DFT results

| formula | method | Co partial charge in the first reactant (Hirshfeld scheme) [e] | length of the oxygen–hydrogen bond that reacts in the second reactant [Å] | MBO(O–H) for the reacting bond in the second reactant | Hirshfeld charge at the O center of the second reactant [e] |
|---|---|---|---|---|---|
| the gas-phase oxidative addition Co(CO)3 + CH3OH → CoH(CH3O)(CO)3 | ωB97X-D3(BJ) | 0.06 | 0.96 | 0.98 | -0.26 |